Simulation summary

PET-OMat-S (machine-learned potential) run on Ba2VN3 (barium vanadium nitride) [Cmcm], neutral vanadium monovacancy, 36-atom cell, from the pure elements finished: defect formation energy = 11.21 eV